{"formula": "monoclinic Cd5SnS5Se", "sg": "Cm", "xc": "PET-OMat-S+D3(BJ) (machine-learned potential)", "shear modulus (Hill average) [GPa]": 12.45, "Young's modulus (Hill average) [GPa]": 33.96, "Poisson's ratio (Hill average)": 0.364, "longitudinal speed of sound in a polycrystal [km/s]": 3.440, "transverse speed of sound in a polycrystal [km/s]": 1.591, "elastic Debye temperature [K]": 180.4}
{"formula": "orthorhombic FeCu4CoAl6", "sg": "Amm2", "xc": "PET-OMat-S (machine-learned potential)", "shear modulus (Hill average) [GPa]": 53.44, "Young's modulus (Hill average) [GPa]": 141.0, "Poisson's ratio (Hill average)": 0.319, "longitudinal speed of sound in a polycrystal [km/s]": 5.904, "transverse speed of sound in a polycrystal [km/s]": 3.043, "elastic Debye temperature [K]": 434.5}
{"formula": "rhombohedral Hg4BeSe2Te3", "sg": "R3m", "xc": "MACE-MPA-0 (machine-learned potential)", "remark": "without LO-TO splitting", "highest zone-center phonon [cm-1]": 442}
{"formula": "Ba2HfO4", "sg": "I4/mmm", "case": "-1% biaxial strain in the (110) plane", "xc": "MACE-MPA-0 (machine-learned potential)", "volume [Å³/atom]": 16.9}